Computed values

r2SCAN-D4//ωB97X-D3(BJ) gives the product complex of the gas-phase silylation IrCp(CO)2 + SiH4 → Ir(SiH3)(CO)2 + CpH (singlet state) (remark: not checked against measurements) a ΔH(298 K) relative to separated reactants of -30.8 kJ/mol. ωB97M-V//ωB97X-D3(BJ) gives the reactant complex of the gas-phase ligand exchange MoH2Cp2 + BCl3 → MoHCp2Cl + BHCl2 (singlet) (remark: not checked against measurements) a ΔH(298 K) relative to separated reactants of -44.4 kJ/mol.